Calculated properties

| Crystal | System | Functional | Mo 3d5/2 binding energy (referenced to the Fermi level, calibrated to one measured line) [eV] | ΔEB(Mo 3d5/2) relative to the substrate line [eV] |
|---|---|---|---|---|
| bare Mo(110) | surface Mo atom (bonded to 10 Mo, and to N of the adsorbate; 0.1 Å above the adsorbate-free surface's top heavy atom; one of 2 alike) beside intact adsorbed N2, coverage 0.89 per nm² | RPBE ΔSCF on r2SCAN+rVV10 geometries | 227.92 | 0.02 |